Simulation summary

At the r²SCAN level, Li2CaBr4 (C2/m) shows a hole effective mass (harmonic mean over directions) of 1.143 m₀. At the GGA-PBEsol level, AlGaSeSTe (Cc) (remark: doubtful) shows a hole effective mass (harmonic mean over directions) of 1.628 m₀. At the mTASK level, CdBeSSe (P3m1) shows a hole effective mass (harmonic mean over directions) of 0.546 m₀. According to GGA-PBEsol, Ag<sub>2</sub>CaBa<sub>2</sub>S<sub>4</sub> (C2/m) has a hole effective mass (harmonic mean over directions) of 0.550 m₀, a Voigt–Reuss–Hill shear modulus of 28.06 GPa, a Young's modulus (Voigt–Reuss–Hill average) of 72.21 GPa, a Poisson's ratio (Voigt–Reuss–Hill average) of 0.286 and a longitudinal wave speed c<sub>L</sub> in a polycrystal of 4.261 km/s. At the r2SCAN+D3(BJ) level, GaIn<sub>2</sub>Al<sub>3</sub>Se<sub>6</sub> (Cm) shows a hole effective mass (harmonic mean over directions) of 0.391 m₀ and an alloy formation enthalpy from the Cm parent compounds In<sub>5</sub>GaSe<sub>6</sub> and Al<sub>5</sub>GaSe<sub>6</sub> of -13.88 meV atom⁻¹. At the GGA-PBEsol level, Zn<sub>6</sub>HgCd<sub>3</sub>S<sub>10</sub> (Pm) shows a hole effective mass (harmonic mean over directions) of 0.430 m₀ and an alloy formation enthalpy from the R3m parent compounds Hg<sub>2</sub>Zn<sub>3</sub>S<sub>5</sub> and Cd<sub>2</sub>Zn<sub>3</sub>S<sub>5</sub> of -0.248 meV atom⁻¹. At the GGA-PBEsol level, In<sub>3</sub>CdZn<sub>2</sub>P<sub>3</sub>Se<sub>3</sub> (Cm) shows a hole effective mass (harmonic mean over directions) of 0.150 m₀, a Voigt–Reuss–Hill shear modulus of 27.32 GPa, a Young's modulus (Voigt–Reuss–Hill average) of 71.60 GPa, a maximum phonon frequency at Γ (simulation cell) of 350.6 cm^-1, an alloy formation enthalpy from the R3m parent compounds CdInPSe and ZnInPSe of -2.258 meV atom⁻¹ and a Poisson's ratio (Voigt–Reuss–Hill average) of 0.310. At the r²SCAN level, Zn<sub>6</sub>S<sub>2</sub>SeTe<sub>3</sub> (Cm) shows a hole effective mass (harmonic mean over directions) of 0.279 m₀. At the r2SCAN+D4 level, FrTlCl3 (Fm-3m) shows a hole effective mass (harmonic mean over directions) of 0.612 m₀. At the MS1 level, Mg2GeSi2O8 (C2/m) (remark: doubtful) shows a hole effective mass (harmonic mean over directions) of 6.221 m₀. According to GGA-PBEsol, GaAlSSe<sub>2</sub> (Cc) (remark: doubtful: it relaxed to a cell whose proportions differ from the given one's by over 8%) has a hole effective mass (harmonic mean over directions) of 1.087 m₀, a Voigt–Reuss–Hill shear modulus of 20.64 GPa, a Young's modulus (Voigt–Reuss–Hill average) of 50.94 GPa, a maximum phonon frequency at Γ (simulation cell) of 471.5 cm^-1, an alloy formation enthalpy from the Imm2 parent compounds Ga<sub>2</sub>SSe<sub>2</sub> and Al<sub>2</sub>SSe<sub>2</sub> of 2.556 meV atom⁻¹ and a Poisson's ratio (Voigt–Reuss–Hill average) of 0.234. At the rVV10 level, MoSSe (R3m) shows a hole effective mass (harmonic mean over directions) of 0.904 m₀. According to GGA-PBEsol, In<sub>2</sub>YRbI<sub>6</sub> (R3) has a hole effective mass (harmonic mean over directions) of 0.646 m₀, a Voigt–Reuss–Hill shear modulus of 2.05 GPa, a Young's modulus (Voigt–Reuss–Hill average) of 5.82 GPa, a single-crystal elastic constant C11 of 16.27 GPa, a single-crystal elastic constant C12 of 14.12 GPa and a single-crystal elastic constant C13 of 9.65 GPa. According to mBJ, BeMg<sub>3</sub>Ge<sub>4</sub>P<sub>8</sub> (C2) has a hole effective mass (harmonic mean over directions) of 0.406 m₀ and a median optical transition energy of 5.133 eV. At the PBEsol+D3(BJ) level, Sb<sub>2</sub>S<sub>2</sub>Te (R3m) shows a hole effective mass (harmonic mean over directions) of 0.284 m₀. At the r²SCAN level, Au2Cu2RbK3Cl4Br8 (P-4m2) shows a hole effective mass (harmonic mean over directions) of 0.242 m₀. At the GGA-PBEsol level, KSbSSe (Cm) (remark: doubtful) shows a hole effective mass (harmonic mean over directions) of 1.318 m₀. At the GGA-PBEsol level, Ag2B2SSe3 (C2) (remark: doubtful) shows a hole effective mass (harmonic mean over directions) of 0.320 m₀. According to rVV10, Bi<sub>5</sub>SbS<sub>2</sub>Te<sub>7</sub> (Cm) has a hole effective mass (harmonic mean over directions) of 0.262 m₀. According to GGA-PBEsol, BSiGeP (P-4) (remark: doubtful: the gap is so narrow that the bands may be inverted) has a hole effective mass (harmonic mean over directions) of 0.255 m₀. According to LDA, an isolated sheet of VTe<sub>2</sub>H (R3m) (1 layer) has a hole effective mass (harmonic mean over directions) of 0.309 m₀. At the GGA-PBEsol level, Sn<sub>2</sub>Zn<sub>4</sub>SiGeN<sub>8</sub> (Pm) shows a hole effective mass (harmonic mean over directions) of 0.434 m₀, a median optical transition energy of 6.525 eV and an alloy formation enthalpy from the Pmn21 parent compounds Zn<sub>2</sub>SnGeN<sub>4</sub> and Zn<sub>2</sub>SnSiN<sub>4</sub> of 2.328 meV atom⁻¹. According to r²SCAN, Al<sub>3</sub>GaBAs<sub>5</sub> (R3m) has a hole effective mass (harmonic mean over directions) of 0.180 m₀. According to MS2, PbMgSSe (P-6m2) has a hole effective mass (harmonic mean over directions) of 0.345 m₀.